compound	symmetry	system	functional	remark	result	experiment
TiTa5	P21/m	W substituting for Ti, 1 in 4	PET-OMat-S (machine-learned potential)	-	substitution energy -0.31 eV	-
Rb2SrZn2Se3S	Cm	-	DFT (r2SCAN)	-	density 4.163 g/cm³; mean distance to the nearest neighbour 2.727 Å; lattice constant a 16.16 Å; lattice constant b 4.198 Å; lattice constant c 8.335 Å; β of the conventional cell 111.8 °	-
orthorhombic Mg2SSe(100)	No. 59	t_film = 9.4 Å	DFT-LDA	-	electron affinity 4.33 eV	-
Ca2ScSbO6	P21/c	-	hybrid DFT (HSE06)	-	calculated widest gap near the Fermi level 5.782 eV; calculated gap between filled and empty levels 5.782 eV	-
Ce3In2	Immm	-	DFT (PBEsol)	-	calculated band gap 0.00 eV	-
tetragonal AgCuSb(100)	No. 129	t_film = 12.5 Å	DFT (PBEsol)	-	density of states within about 0.2 eV of the Fermi level 0.343 states/eV per atom	-
MoPt2Si3	Pmc21	Ag substituting for Pt (10-fold site), 1 in 8	DFT (PBEsol)	-	density of states within about 0.4 eV of the Fermi level 0.249 states/eV per atom	-
tetragonal Ca3Mg4(101)	No. 139	t_film = 7.4 Å	WC	doubtful: it includes the strain energy of another functional's geometry	surface energy 0.83 J/m²	-
monoclinic Ir5Pt3Ni2	No. 8	-	DFT (r2SCAN)	-	density of states within about 0.4 eV of the Fermi level 1.062 states/eV per atom; spin polarisation near the Fermi level -9.53 %; largest spin moment on one atom 0.892 μB	-
α-cesium perrhenate	No. 141	-	DFT-LDA	-	formation energy -2.19 eV per atom	CsReO4 (Pnma): formation enthalpy -1076 kJ/mol (298 K)
orthorhombic Au3SbBi2(100)	No. 63	t_film = 20.4 Å	DFT (r2SCAN)	-	mean distance to the nearest neighbour 2.857 Å; distance between the film's outermost nuclei 18.28 Å; shortest distance between two atoms 2.796 Å	-
rhombohedral Cs3Ag3As2	No. 166	-	DFT (r2SCAN)	-	shear modulus (Hill average) 7.79 GPa; Young's modulus (Hill average) 20.82 GPa; elastic constant C11 32.33 GPa; elastic constant C12 11.72 GPa; elastic constant C13 16.48 GPa; elastic constant C33 39.58 GPa	-
UCuO4	P21/c	(010) surface, 9.9 Å film	DFT (r2SCAN)	-	surface energy 0.97 J/m²	-
rhombohedral Pt2Te3	No. 166	Ga substitutional on Pt (next to 6 Te), 6.25% Ga doping	hybrid DFT (HSE06)	-	density of states within about 0.4 eV of the Fermi level 0.238 states/eV per atom	-
thiospinel Lu2FeS4	-	-	DFT (r2SCAN)	doubtful: this method may have relaxed the cell to another structure than the given one	density of states within about 0.4 eV of the Fermi level 0.143 states/eV per atom	-
tetragonal RhSn2	No. 140	Ni substitutional on Sn, 1/16 substitution	hybrid DFT (HSE06)	-	density of states within about 0.4 eV of the Fermi level 0.366 states/eV per atom	-
trigonal SnSi5	No. 156	neutral Si-on-Sn antisite (site 1 of 2), 36-site supercell, μ_Sn at the Sn-rich limit	PET-MAD-S 1.6 (machine-learned potential)	-	formation energy -0.80 eV	-
trigonal In8Te3Se4S	No. 156	neutral In vacancy (site 4 of 8), supercell size: 48 atoms	HSE06+D3(BJ)	-	calculated gap between filled and empty levels 0.000 eV; largest spin moment on one atom 0.114 μB	-
tetragonal In2Al8N8SbAs	No. 81	-	DFT (r2SCAN)	-	mean electron effective mass 0.22 electron masses	-
tetragonal ScZrTiAl(100)	No. 129	t_film = 8.3 Å	r2SCAN+SOC	-	density of states within about 0.2 eV of the Fermi level 1.223 states/eV per atom	-
monoclinic La6Pd9Au3Si2Sb10	No. 3	distant pair	DFT-LDA	-	density of states within about 0.4 eV of the Fermi level 0.378 states/eV per atom	-
tetragonal RuCo4Ni2(100)	No. 107	t_film = 3.8 Å	DFT (r2SCAN)	doubtful	work function 4.24 eV	-
Y6AlSb2	P-62m	neutral Y vacancy (11-fold site), 27-atom cell	r2SCAN+SOC	-	density of states within about 0.4 eV of the Fermi level 1.144 states/eV per atom	-
1T-chromium disulfide	-	-	vdW-DF-cx	-	calculated band gap 0.00 eV	-